Calculated properties

a near-interface C dangling bond backed by three Si, SiO2 on the polar faces of 4H-SiC, model 2 (0.8 Å into the 4H-SiC from interface 2, the C face, (000-1), of 4H-SiC against SiO2, total charge 0, reaction: C• + H2 → C-H + H) was studied in LC-ωPBE (remark: one path at one site in one model; the same calculation in HSE06 missed its lab check), where its forward barrier height equals 0.49 eV, its reverse reaction barrier equals 0.61 eV and its ΔE_rxn equals -0.12 eV.